Simulation summary

compound, symmetry, system, functional, surface formation energy [J m⁻²]
Zr3Zn3N, Fd-3m, (100) surface, DFT-PBEsol, 2.0